Relaxed structures from a DFT study of C on As's site next to interstitial H in BAs (F-43m)

They can include metastable forms, forms that only their symmetry keeps from distorting, and reference structures, such as a clean host or a free molecule. Many lattices were held, and may come from another functional. Learned potentials proposed many of the starting structures, and made any amorphous part.

A supercell with the defect (31 As, 32 B, 1 C and 1 H atoms, charge -1, net moment 1 μB), relaxed in r2SCAN:
65
Lattice="0 9.569 0 -9.569 0 0 0 0 9.569" pbc="T T T"
B -9.565 0.021 0.015
B -4.761 0.039 0.006
B -7.195 2.392 0.014
B -7.216 7.152 0.009
B -2.287 2.686 0.1
B -0.287 4.676 0.109
C -1.534 3.905 0.879
As -8.331 1.156 1.232
As -3.532 1.275 1.193
As -5.988 3.591 1.194
As -8.46 5.917 1.201
As -3.598 5.99 1.161
As -5.97 8.357 1.199
As -1.199 8.38 1.194
H -0.562 2.97 1.813
B -2.287 4.684 2.098
B -2.377 0.022 2.391
B -4.781 2.392 2.392
B -7.195 4.771 2.393
B -9.567 7.177 2.394
B -4.775 7.171 2.384
B -7.142 9.538 2.404
B -9.434 2.272 2.513
As -3.532 3.591 3.509
As -1.193 5.917 3.506
As -5.962 1.189 3.595
As -1.166 1.162 3.623
As -8.331 3.553 3.629
As -5.984 5.971 3.575
As -8.367 8.357 3.595
As -3.579 8.374 3.574
B -4.761 4.778 4.745
B -2.384 7.151 4.744
B -7.143 2.381 4.816
B -2.377 2.394 4.763
B -9.565 4.769 4.764
B -7.172 7.162 4.788
B -9.559 9.541 4.813
B -4.766 9.566 4.788
As -8.367 1.189 5.997
As -3.579 1.21 5.979
As -5.97 3.585 5.996
As -1.199 3.59 5.973
As -8.389 5.971 5.98
As -3.597 5.987 5.951
As -5.981 8.373 5.98
As -1.197 8.361 5.992
B -2.411 4.805 7.147
B -2.384 0.04 7.202
B -9.567 2.39 7.176
B -4.775 2.4 7.183
B -7.216 4.775 7.202
B -4.791 7.182 7.171
B -0.008 7.169 7.185
B -7.172 9.566 7.191
As -5.984 1.21 8.382
As -1.193 1.279 8.436
As -8.46 3.583 8.436
As -3.598 3.624 8.364
As -6.014 5.986 8.367
As -1.233 5.988 8.366
As -8.389 8.373 8.383
As -3.597 8.402 8.367
B -4.811 4.807 9.547
B -2.411 7.206 9.549

A supercell with the defect (31 As, 32 B, 1 C and 1 H atoms, charge -1, net moment 1 μB), relaxed in HSE06:
65
Lattice="0 9.569 0 -9.569 0 0 0 0 9.569" pbc="T T T"
B -9.564 0.021 0.015
B -4.761 0.04 0.006
B -7.195 2.392 0.013
B -7.216 7.152 0.009
B -2.289 2.684 0.099
B -0.285 4.677 0.108
C -1.537 3.91 0.875
As -8.33 1.154 1.232
As -3.532 1.276 1.193
As -5.989 3.591 1.194
As -8.46 5.917 1.201
As -3.598 5.989 1.161
As -5.97 8.357 1.199
As -1.199 8.38 1.195
H -0.56 2.969 1.814
B -2.289 4.685 2.1
B -2.377 0.022 2.391
B -4.782 2.393 2.391
B -7.195 4.771 2.392
B -9.567 7.178 2.393
B -4.775 7.171 2.384
B -7.141 9.537 2.404
B -9.432 2.27 2.514
As -3.532 3.591 3.509
As -1.194 5.917 3.505
As -5.963 1.189 3.596
As -1.166 1.16 3.624
As -8.33 3.552 3.63
As -5.984 5.971 3.575
As -8.367 8.356 3.596
As -3.579 8.374 3.574
B -4.761 4.778 4.745
B -2.383 7.152 4.744
B -7.142 2.38 4.816
B -2.377 2.394 4.762
B -9.564 4.77 4.763
B -7.172 7.162 4.788
B -9.559 9.54 4.813
B -4.766 9.566 4.788
As -8.367 1.189 5.997
As -3.579 1.21 5.979
As -5.97 3.586 5.997
As -1.199 3.59 5.973
As -8.389 5.971 5.981
As -3.597 5.986 5.952
As -5.982 8.373 5.98
As -1.197 8.361 5.993
B -2.411 4.805 7.147
B -2.383 0.041 7.202
B -9.567 2.391 7.176
B -4.775 2.4 7.182
B -7.216 4.775 7.202
B -4.79 7.182 7.171
B -0.008 7.169 7.185
B -7.172 9.566 7.191
As -5.984 1.21 8.382
As -1.194 1.279 8.436
As -8.46 3.584 8.437
As -3.598 3.624 8.364
As -6.014 5.986 8.367
As -1.233 5.987 8.366
As -8.389 8.373 8.383
As -3.597 8.402 8.367
B -4.811 4.807 9.547
B -2.411 7.206 9.549

A supercell with the defect (31 As, 32 B, 1 C and 1 H atoms, charge -1, net moment 1 μB), relaxed in PBEsol:
65
Lattice="0 9.569 0 -9.569 0 0 0 0 9.569" pbc="T T T"
B -9.566 0.021 0.013
B -4.762 0.039 0.007
B -7.194 2.394 0.01
B -7.216 7.151 0.01
B -2.279 2.682 0.109
B -0.282 4.667 0.118
C -1.503 3.871 0.914
As -8.334 1.16 1.227
As -3.532 1.274 1.189
As -5.987 3.591 1.193
As -8.459 5.916 1.199
As -3.59 5.983 1.164
As -5.969 8.356 1.199
As -1.199 8.38 1.195
H -0.61 3.012 1.771
B -2.279 4.675 2.103
B -2.381 0.022 2.388
B -4.78 2.394 2.391
B -7.194 4.774 2.39
B -9.567 7.177 2.394
B -4.772 7.169 2.384
B -7.145 9.541 2.403
B -9.437 2.279 2.505
As -3.532 3.595 3.51
As -1.196 5.916 3.507
As -5.964 1.19 3.594
As -1.173 1.167 3.617
As -8.334 3.557 3.624
As -5.984 5.972 3.575
As -8.368 8.358 3.594
As -3.579 8.374 3.575
B -4.762 4.778 4.746
B -2.384 7.151 4.744
B -7.145 2.381 4.813
B -2.381 2.396 4.763
B -9.566 4.772 4.764
B -7.173 7.164 4.787
B -9.56 9.545 4.809
B -4.767 9.566 4.788
As -8.368 1.191 5.996
As -3.579 1.21 5.979
As -5.969 3.585 5.997
As -1.199 3.59 5.973
As -8.388 5.971 5.98
As -3.597 5.986 5.953
As -5.982 8.374 5.98
As -1.199 8.361 5.992
B -2.41 4.803 7.149
B -2.384 0.04 7.202
B -9.568 2.391 7.176
B -4.772 2.4 7.185
B -7.216 4.774 7.203
B -4.79 7.182 7.172
B -0.006 7.166 7.187
B -7.173 9.566 7.19
As -5.984 1.209 8.382
As -1.196 1.278 8.438
As -8.459 3.585 8.437
As -3.59 3.621 8.371
As -6.012 5.986 8.368
As -1.231 5.981 8.373
As -8.388 8.373 8.383
As -3.597 8.4 8.367
B -4.807 4.805 9.548
B -2.41 7.204 9.551

A supercell with the defect (31 As, 32 B, 1 C and 1 H atoms, charge -1, net moment 1 μB), relaxed in RPBE:
65
Lattice="0 9.569 0 -9.569 0 0 0 0 9.569" pbc="T T T"
B -9.566 0.021 0.013
B -4.762 0.04 0.007
B -7.194 2.394 0.011
B -7.217 7.151 0.011
B -2.281 2.682 0.107
B -0.283 4.669 0.116
C -1.518 3.889 0.896
As -8.333 1.158 1.228
As -3.53 1.275 1.188
As -5.987 3.591 1.193
As -8.46 5.916 1.198
As -3.593 5.985 1.163
As -5.969 8.357 1.198
As -1.199 8.38 1.194
H -0.583 2.988 1.795
B -2.281 4.677 2.103
B -2.38 0.022 2.389
B -4.78 2.394 2.391
B -7.195 4.773 2.391
B -9.568 7.177 2.394
B -4.773 7.17 2.385
B -7.144 9.539 2.404
B -9.439 2.278 2.506
As -3.53 3.596 3.509
As -1.196 5.915 3.506
As -5.962 1.19 3.594
As -1.17 1.165 3.619
As -8.333 3.556 3.626
As -5.984 5.972 3.574
As -8.368 8.357 3.594
As -3.579 8.375 3.574
B -4.762 4.777 4.745
B -2.383 7.151 4.744
B -7.144 2.381 4.814
B -2.38 2.396 4.763
B -9.566 4.771 4.764
B -7.173 7.163 4.788
B -9.56 9.543 4.811
B -4.766 9.565 4.788
As -8.368 1.19 5.996
As -3.579 1.21 5.979
As -5.969 3.586 5.997
As -1.199 3.59 5.973
As -8.389 5.971 5.98
As -3.597 5.987 5.952
As -5.982 8.374 5.98
As -1.199 8.361 5.992
B -2.41 4.803 7.149
B -2.383 0.041 7.203
B -9.568 2.391 7.176
B -4.773 2.4 7.184
B -7.217 4.774 7.203
B -4.79 7.181 7.172
B -0.007 7.168 7.186
B -7.173 9.566 7.191
As -5.984 1.21 8.382
As -1.197 1.278 8.438
As -8.46 3.586 8.438
As -3.593 3.621 8.368
As -6.013 5.986 8.368
As -1.231 5.984 8.37
As -8.389 8.374 8.383
As -3.597 8.401 8.367
B -4.809 4.806 9.548
B -2.41 7.205 9.55
